Formula	Symmetry	System	Functional	Result
NaO3	P21	+0.5% uniaxial strain along [001]	DFT (r2SCAN)	longest distance from O to its first shell of neighbours 1.352 Å; mean transverse strain -0.320 %
Bi4Se3O4	Amm2	-2.4% biaxial strain in the (010) plane	hybrid DFT (HSE06)	longest distance from O to its first shell of neighbours 2.397 Å; strain normal to the (010) plane 1.911 %
Sr2MnO3	Immm	+1% uniaxial strain along [010]	DFT (r2SCAN)	longest distance from O to its first shell of neighbours 1.966 Å; mean transverse strain -0.241 %
triclinic Nb₂O₂IBr₃	P1	-	r2SCAN+D3(BJ)	longest distance from O to its first shell of neighbours 2.065 Å